Calculations on Li2Mn3O7 [P-1] with r2SCAN+U yield a heat of formation of -2.0 eV/atom.

Calculations on trigonal Ti₂GeO₆ [P-31m, no. 162] with r2SCAN yield a heat of formation of -2.7 eV/atom.

With r2SCAN+rVV10, we obtain for tetragonal ZrGe₂O₆ [P4₂/mnm, no. 136] a heat of formation of -2.4 eV/atom.

With r2SCAN, we obtain for triclinic Nd₂As₄O₉ [P-1, no. 2] a heat of formation of -2.2 eV/atom.

With r2SCAN+rVV10, we obtain for tetragonal barium tantalum sulfide Ba₃Ta₂S₇ [I4/mmm, no. 139] a heat of formation of -1.9 eV/atom.

With HSEsol, we obtain for monoclinic Rb₁₆K₇BaRh₈Cl₄₈ [Cm, no. 8] a heat of formation of -1.7 eV/atom.

With HSE06+D3, we obtain for cubic (NH₄)₈Zr(TeBr₆)₃Br₆ [Pm-3m, no. 221] a heat of formation of -0.6 eV/atom.

Calculations on orthorhombic hafnium oxide (HfO₂) [Pbcn, no. 60] with HSE06 yield a heat of formation of -3.6 eV/atom. Experiment gives HfO2 (monoclinic, P21/c) a formation enthalpy of -1117.6 kJ/mol (298 K, combustion calorimetry).

Calculations on monoclinic Mg₈Cd₁₆Zn₇CrSe₃₂ [C2, no. 5] with r2SCAN+rVV10 yield a heat of formation of -0.9 eV/atom.

Calculations on Ti2CrB6 [P6/mmm] with r2SCAN yield a heat of formation of -0.8 eV/atom.

Calculations on tetragonal lutetium hafnium nitride LuHfN₂ [I4₁/amd, no. 141] with r2SCAN yield a heat of formation of -2.0 eV/atom.

Calculations on rhombohedral barium nickel silicide Ba₂Ni₂Si [R-3m, no. 166] with r2SCAN yield a heat of formation of -0.3 eV/atom.

Calculations on rhombohedral Zn₅TeSe₄ [R3m, no. 160] with r2SCAN+rVV10 yield a heat of formation of -0.8 eV/atom.

Calculations on orthorhombic gadolinium cobalt silicide GdCoSi [Pnma, no. 62] with r2SCAN yield a heat of formation of -0.6 eV/atom.

With r2SCAN+rVV10, we obtain for CsKSnBi [Pbcm] a heat of formation of -0.5 eV/atom.

Calculations on triclinic magnesium manganese tungsten oxide Mg₂MnWO₆ [P-1, no. 2] with r2SCAN+U yield a heat of formation of -2.5 eV/atom.

With r2SCAN, we obtain for Ti5Sn2C3 [R-3m] (no spin) a heat of formation of -0.9 eV/atom.

Calculations on La4As2O [I4/mmm] with r2SCAN+rVV10 yield a heat of formation of -1.8 eV/atom.

With r2SCAN, we obtain for tetragonal lithium zinc aluminum selenide LiZn₂AlSe₄ [I-42m, no. 121] a heat of formation of -1.1 eV/atom.

Calculations on Fe2Rh2Al [R-3m] with r2SCAN yield a heat of formation of -0.5 eV/atom.

With r2SCAN, we obtain for tetragonal scandium zirconium antimonide ScZr₃Sb₂ [P4mm, no. 99] a heat of formation of -0.8 eV/atom.

With r2SCAN+rVV10, we obtain for monoclinic InSbS₄ [P2/m, no. 10] a heat of formation of -0.4 eV/atom.

Calculations on Y2V2O7 [I-4m2] with PBEsol yield a heat of formation of -3.0 eV/atom.

With r2SCAN, we obtain for orthorhombic barium nickel silicide BaNi₂Si [Pmmn, no. 59] a heat of formation of -0.5 eV/atom.

Calculations on monoclinic rhodium diantimonide (RhSb₂) [P2₁/c, no. 14] with r2SCAN yield a heat of formation of -0.5 eV/atom.

Calculations on Li3TaO4 [P2/c] with r2SCAN+rVV10 yield a heat of formation of -2.7 eV/atom.

With HSE06, we obtain for HgCd2S3 [Cc] a heat of formation of -0.6 eV/atom.

With r2SCAN, we obtain for hexagonal Dy-Mg-In compound DyMgIn [P-62m, no. 189] a heat of formation of -0.5 eV/atom.

With r2SCAN, we obtain for Lu12Y11AgO24(O2)12 [Cm] a heat of formation of -3.1 eV/atom.

With r2SCAN, we obtain for orthorhombic rubidium nickel gold oxide Rb₂NiAuO₄ [Amm2, no. 38] a heat of formation of -1.1 eV/atom.

Calculations on rhombohedral Si₃Te₄ [R-3m, no. 166] with r2SCAN+rVV10 yield a heat of formation of 0.1 eV/atom.

Calculations on Ir6Sn5B2 [P-62m] with r2SCAN yield a heat of formation of -0.3 eV/atom.